Computed values

Calculations on RuWTaTi (P4mm, #99) with DFT-r2SCAN yield a worst-axis resistivity scaling figure of merit ρ0 × λ of 13.2 ×10⁻¹⁶ Ω m². With DFT-r2SCAN, we obtain for Au2VTi5 (P-4m2, #115) a second-order elastic constant C11 of 266 GPa, a second-order elastic constant C12 of 92.4 GPa, a second-order elastic constant C13 of 79.4 GPa, a second-order elastic constant C33 of 265 GPa, a second-order elastic constant C44 of 73.2 GPa and a second-order elastic constant C66 of 70.0 GPa.